Simulation summary

DFT-r2SCAN predicts that indium diffusion via vacancies in Zr (space group P6_3/mmc) (on Zr's site, paired with a vacancy of Zr) has a μ(In) in the lowest-energy state of 0 Bohr magnetons, a relaxation volume Ω_rel of the lowest-energy state of -12.7 Å3 and a shortest In-Zr distance in the lowest-energy state of 3.14 Å.